First-principles data

We ran r2SCAN on low-temperature magnesium nickel hydride (at 300 K) and found that its four phonon percent of heat carrying phonons scattering is 24.
We ran r2SCAN with spin–orbit coupling on FeGe2LaRh (I-4m2) and found that its orbital moments (spins along [110], Fe) is 0.086 μB and its orbital moments (spins along [110], Rh) is 0.019 μB.
We ran r2SCAN on Y5Ru2Pt (I4/mcm) and found that its field gradient's asymmetry (Ru) is 0.20, its field gradient Vzz (Pt) is -8.20 ×10²¹ V/m² and its field gradient's asymmetry (Pt) is 0.00.
We ran r2SCAN with HSE06 band edges on interstitial zinc in monoclinic zinc tungstate (in the growth that favours it most) and found that its formation energy with Fermi level in mid gap is -0.21 eV.
When NaS6Sm2U (R3) is calculated with r2SCAN+rVV10 (remark: 4f levels left out), the formation energy with spin-orbit coupling is -1.952 eV/atom.
We ran r2SCAN with HSE06 band edges on titanium-site aluminum in Ba3O7Ti2 (Fmm2) (in the growth that favours it most) and found that its formation energy with Fermi level in mid gap is 0.55 eV.
When the 197Au Mössbauer parameters of Au2Cl8Zn (C2/c) is calculated with r2SCAN+rVV10, the quadrupole splitting (Au) is -0.47 mm/s, the field gradient Vzz (Au) is -4.06 ×10²¹ V/m² and the field gradient's asymmetry (Au) is 0.78.
When nitrogen-site carbon in N3Sr2Ta (C2/c) (site 4e at 0 0.58 0.25) is calculated with r2SCAN with HSE06 band edges, the unpaired electrons (charge +2) is 1.